DFT results

crystal	space group	system	method	remark	result
aluminium nitride	P6₃mc	Sc replacing Al at an edge-type threading dislocation with an a-type Burgers vector, Burgers vector 1/3⟨11-20⟩, line along [0001], glide plane (1-100), core structure: 4 ring, one defect per 10.0 Å of line	DFT (r2SCAN)	this method missed its lab check in Si; the clean core has a lower form, which was corrected for	dislocation binding energy for a Fermi level 0.56 eV above the valence band maximum, positive if attractive 2.35 eV; dislocation binding energy for a Fermi level 3.09 eV above the valence band maximum, positive if attractive 2.35 eV
gallium(III) nitride	P6₃mc	interstitial Be atom at a perfect basal ⟨a⟩ screw dislocation, Burgers vector 1/3⟨11-20⟩, line along ⟨11-20⟩, core structure: shuffle set, in the middle of a six-membered ring, one defect per 12.7 Å of line	DFT (r2SCAN)	this method missed its lab check in Si; the core shifts or is rebuilt, so it depends on the defects' spacing	binding energy to the dislocation in charge state +2 (positive = attractive) 2.24 eV
elemental silicon	Fd-3m	N dopant on the Si lattice site at the Shockley partial with 90° between its line and Burgers vector, Burgers vector 1/6⟨112⟩, line along ⟨110⟩, glide plane (111), core structure: glide set, with the single-period reconstruction, one defect per 15.4 Å of line	dielectric-dependent r2SCAN hybrid on r2SCAN geometries	the same calculation in r2SCAN missed its lab check; the clean core has a lower form, which was corrected for	binding energy to the dislocation in charge state 0 (positive = attractive) 1.34 eV
SiC	P63mc	interstitial Li at the C core of the basal 90° Shockley partial, 4H polytype, Burgers vector 1/3⟨1-100⟩, line along ⟨11-20⟩, glide plane (0001), core structure: glide set, with the single-period reconstruction, one defect per 12.3 Å of line	DFT (r2SCAN)	this method missed its lab check in Si; the clean core has a lower form, which was corrected for	dislocation binding energy for a Fermi level 0.51 eV above the valence band maximum, positive if attractive 0.85 eV; dislocation binding energy for a Fermi level 2.07 eV above the valence band maximum, positive if attractive 1.75 eV
gallium(III) arsenide	F-43m	B_Ga at the Ga core of the 90° Shockley partial dislocation, Burgers vector 1/6⟨112⟩, line along ⟨110⟩, glide plane (111), core structure: glide set, with the double-period reconstruction, one defect per 16.0 Å of line	DFT (r2SCAN)	this method missed its lab check in Si	dislocation binding energy for a Fermi level 0.21 eV above the valence band maximum, positive if attractive 0.50 eV; dislocation binding energy for a Fermi level 0.82 eV above the valence band maximum, positive if attractive 0.46 eV
aluminium arsenide	F-43m	In substituting for Al at the As core of a 30° Shockley partial, Burgers vector 1/6⟨112⟩, line along ⟨110⟩, glide plane (111), core structure: glide set, with its core atoms paired along the line, one defect per 16.1 Å of line	dielectric-dependent r2SCAN hybrid on r2SCAN geometries	the same calculation in r2SCAN missed its lab check in Si	binding energy to the dislocation in charge state 0 (positive = attractive) 0.19 eV
Ta	Im-3m	Bi on Ta's site at the 1/2⟨111⟩ 71° mixed dislocation, Burgers vector 1/2⟨111⟩, line along ⟨111⟩, glide plane (110), one defect per 8.5 Å of line	RPBE on PBEsol geometries	the same calculation in r2SCAN missed its lab check	defect–dislocation interaction energy, with attraction counted as positive 0.43 eV
indium(III) phosphide	F-43m	F_i at the P-terminated core of the 30° Shockley partial, Burgers vector 1/6⟨112⟩, line along ⟨110⟩, glide plane (111), core structure: glide set, with its core atoms paired along the line, one defect per 16.7 Å of line	DFT (r2SCAN)	this method missed its lab check in Si; includes the potential of a charged line, which depends on the cell	dislocation binding energy for a Fermi level 0.49 eV above the valence band maximum, positive if attractive 0.77 eV; dislocation binding energy for a Fermi level 0.99 eV above the valence band maximum, positive if attractive 0.77 eV